DFT results

We ran r2SCAN meta-GGA on Ag₂Ga₃ in #164 (remark: without LO-TO splitting) and found that its maximum zone-center phonon frequency (no LO-TO splitting) is 166 cm^-1.